First-principles data

* ordered Cs$_{0.5}$Rb$_{0.5}$I (P4/mmm, no. 123): DFT-PBEsol atomic volume 44 Å^3/atom
* BaLaSn$_{2}$O$_{6}$ (Fm$\bar{3}$m, no. 225): DFT-HSE06 (remark: doubtful: the average over energy may be far from the value at the Fermi level itself, and can even change the other way) density of electronic states g(E) within roughly 0.2 eV on either side of the Fermi level 0.172 states/eV per atom
* ordered Si$_{0.5}$Ge$_{0.5}$ (P3m1, no. 156), +1.5% (0001) biaxial strain: DFT-PBEsol atomic volume 22 Å^3/atom
* Ti3TaGe2 (P-3m1): optPBE-vdW atomic volume 16 Å^3/atom
* Ta$_{4}$Au (Fmmm, no. 69), -2% (010) biaxial strain: EAM (force field) (remark: doubtful: it relaxed to a cell whose proportions differ from the given one's by over 8%; without LO-TO splitting) highest phonon wavenumber at q = 0 (without LO–TO splitting) 178 1/cm
* La$_{2}$Ni$_{3}$P$_{4}$ (P$\bar{4}$m2, no. 115): LAK (remark: doubtful: it includes the strain energy of another functional's geometry) enthalpy of formation -1.0 eV/atom
* scheelite-type calcium molybdenum oxide (I4$_{1}$/a, no. 88): PET-OMAD-S (machine-learned potential) modulus of rigidity (Hill average) 35.17 GPa, Hill-averaged Young's modulus 92.19 GPa, elastic stiffness c11 140.9 GPa, elastic stiffness c12 66.17 GPa, elastic stiffness c13 49.28 GPa, elastic stiffness c33 124.1 GPa [measured: shear modulus 40 GPa (tetragonal, single crystal, 298 K, Hill average of single-crystal constants, adiabatic, ultrasonic pulse), Young's modulus 103 GPa, C11 145 GPa (tetragonal 4/m, single crystal), C12 66 GPa (tetragonal 4/m, single crystal), C13 44.8 GPa (single crystal, 293 K), C33 126.5 GPa (single crystal)]
* Cs$_{2}$LaBiSe$_{4}$ (P2/m, no. 10): DFT-PBEsol ε$_{s}$ 24
* NaLuTe$_{2}$ (R$\bar{3}$m, no. 166): OFR2 conduction-band effective mass 0.43 m_0
* Hf2Ti2GeSi (P4mm): DFT-HSE06 enthalpy of formation -0.8 eV/atom
* dicadmium stannate (Pbam, no. 55), +2.4% (100) biaxial strain: DFT-HSE06 computed E$_{g}$^dir 1.980 eV, E$_{strained}$ − E$_{unstrained}$ 10.35 meV/atom, average in-plane stress (σ$_{xx}$ + σ$_{yy}$)/2 (tensile > 0) 5.239 GPa
* Pd (Cmcm): DFT-PBEsol computed energy gap 0.0 eV [measured: Pd (phase not stated): band gap 0 eV (a metal, no gap)]